Calculations on C6H14O5 (C2) (at 1.5 GPa) with r2SCAN+rVV10 yield a theoretical band gap of 6.32 eV.